Calculated properties

We ran HSE06-D3(BJ)//r²SCAN+rVV10 on the etch step *Al + *OH + HF(g) + HF(g) → *Al-F + HF(g) + H2O(g) (HF turning OH into H2O, with a second HF as the proton's relay) on hydroxylated α-Al2O3(1-102) with 4.1 terminal and 4.1 bridging OH per nm² (1.22 nm² surface cell) (remark: not checked against measurements; a higher saddle may lie on the way; a lower path may exist; the saddle covers only a later part of the step) and found that its activation energy relative to the start of the reaction path is 0.64 eV, its E_TS (relative to separated reactants) is -1.88 eV and its overall activation energy (maximum energy rise from any state to any later state, desorption included) is 2.73 eV. We ran RPBE//r²SCAN+rVV10 on the reaction O-Ni(C5H5)* + H2 → O-NiH* + CpH (co-reactant's ligand exchange; following O-H* + NiCp2 → O-Ni(C5H5)* + CpH; the grafted Ni is bonded to one O of the surface) on α-cristobalite SiO2(101) terminated by 4.9 non-geminal single silanol groups per nm² (1.63 nm² surface cell) (remark: r2SCAN+rVV10 missed its lab check on barriers; a spin crossing wasn't calculated) and found that its E_a from the adsorbed state is 0.92 eV, its TS energy vs. separated reactants is 0.97 eV, its E_a,rev (from adsorbed products) is 0.92 eV and its overall activation energy, largest rise from any state to a later one, with desorption included is 1.54 eV. When the etch step CHF3(g) → CF2 (near the surface, with no covalent bond to it) + F (on 2 Zr) + H (on 1 O) (CHF3 breaking its C-F bond) on bare monoclinic ZrO2(001) (1.07 nm² cell) is calculated with r²SCAN+rVV10 (remark: not checked against measurements; other bonds change too; the surface is metastable, as it has a lower form), the E_a from the adsorbed state is 0.74 eV, the E_TS relative to the separated reactants is 0.09 eV, the reverse reaction barrier is 0.46 eV and the highest overall barrier between any state and a later state on the energy profile is 0.74 eV. When the etch step (*N)2(*NH)SiH + HF(g) → (*N)2SiHF···*NH2 (HF adding across the Si-N back bond (to *NH)) on β-Si3N4(0001) with NH2 and NH coverages of 6.0 and 6.0 nm⁻² (1.50 nm² surface cell) is calculated with HSE06-D3(BJ)//r²SCAN+rVV10 with a CCSD(T) cluster correction (remark: r2SCAN+rVV10 missed its lab check on barriers; a higher saddle may lie on the way), the E_a (from the adsorbed state) is 1.34 eV. When the etch step (*Ge)3Ge(OCH3) + HCl(g) → (*Ge)2GeCl(OCH3) + *GeH (HCl breaking the Ge-Ge back bond) on Ge(111) with one H on each top Ge atom (1.25 nm² surface cell) is calculated with RPBE//r²SCAN+rVV10 (remark: r2SCAN+rVV10 missed its lab check on barriers), the E_a from the adsorbed state is 2.09 eV, the E_TS relative to the separated reactants is 1.97 eV and the reverse reaction barrier is 1.21 eV. We ran r²SCAN+rVV10 on the etch step OH(g) → OH (on the site's own Si and its neighbour Si), with the surface's Si-Si parted (the first reaction of OH• near the Si-Si back bond of (*Si)(*SiH)2Si(OH)) on Si(110) with one H on each top Si atom (1.25 nm² surface cell) (remark: this method missed its lab check on barriers; a barrierless path may exist; a lower path may exist; another bond may react more easily; semilocal DFT tends to lower or remove radicals' barriers) and found that its activation energy from the initial state is 0.13 eV, its E_TS relative to the separated reactants is -1.94 eV and its reverse reaction barrier is 0.17 eV. When the reaction NH2(g) + H* → NH3(g) (abstraction by a radical) at a surface C atom on 4H-SiC(000-1) surface covered with H atoms (0.98 nm² supercell) is calculated with HSE06-D3(BJ)//r²SCAN+rVV10 with a ωB97M-V cluster correction (remark: r2SCAN+rVV10 missed its lab check on barriers), the activation energy E_a measured from the adsorbed state is 0.30 eV, the energy of the transition state with respect to the infinitely separated reactants is 0.16 eV, the activation barrier for the reverse reaction, starting from the adsorbed products is 0.73 eV and the overall activation energy (maximum energy increase from any state to any later state, including desorption) is 0.30 eV. We ran RPBE//r²SCAN+rVV10 on the ligand transfer O* + Hacac → O-H* + acac*, which hands acac to a top La atom (originally bonded to 6 O) on bare (0001) surface of hexagonal La2O3 (1.20 nm² surface cell) (remark: not checked against measurements) and found that its E_a from the adsorbed state is 0.05 eV, its E_TS relative to the separated reactants is 0.22 eV, its reverse reaction barrier is 0.35 eV and its highest overall barrier between any state and a later state on the energy profile is 0.22 eV. When the reaction Zn(C2H5)2(g) → ZnC2H5* + C2H5* (dissociative adsorption) at two atoms of one trimer (bare As and bare As) on clean GaAs(111)B-2×2 (1.66 nm² cell) is calculated with RPBE//r²SCAN+rVV10 (remark: r2SCAN+rVV10 missed its lab check on barriers), the E_a from the adsorbed state is 1.03 eV, the TS energy vs. separated reactants is 1.54 eV, the E_a,rev is 1.50 eV and the energetic span δE, max(E_j − E_i) with state j after state i is 1.54 eV. When the etch step *YF + *O + HF(g) + HF(g) → *YF-F + *O-H + HF(g) (HF splitting its H-F bond over YF and O, with a second HF as the proton's relay) on fluorinated bixbyite Y2O3(111) at a bridging F coverage of 3.1 nm⁻² (at a site with one Y that starts bonded to O at 2.21, O at 2.27, O at 2.30, O at 2.32, O at 2.34 and F at 2.40 Å, 1.94 nm² cell) is calculated with r²SCAN+rVV10 (remark: not checked against measurements; no saddle was found), the activation energy relative to the start of the reaction path is 0.00 eV and the overall activation energy (maximum energy rise from any state to any later state, desorption included) is 0.77 eV. When the reaction SiHCl* → SiH* + Cl* (decomposition of an adsorbed fragment; the group's Cl moves to a surface Ge atom that is three or more bonds from its site) bridging neighbouring atoms of two dimers in one row (Ge and Ge) on otherwise clean silicon (001)-(2×1) surface whose top atomic layer is germanium (2.36 nm² surface cell) is calculated with HSE06-D3(BJ)//r²SCAN+rVV10 (remark: r2SCAN+rVV10 missed its lab check on barriers; the reference surface relaxed to a lower form), the reaction barrier is 1.05 eV. We ran ωB97M-V//r²SCAN+rVV10 on the reaction CH3* + H* → CH4(g) (recombinative desorption) at two bonded surface atoms (Ga-CH3 and Sb-H) on otherwise clean GaSb(110) (1.58 nm² cell) (remark: r2SCAN+rVV10 missed its lab check on barriers) and found that its reaction barrier is 1.63 eV and its E_a,rev (from adsorbed products) is 2.11 eV.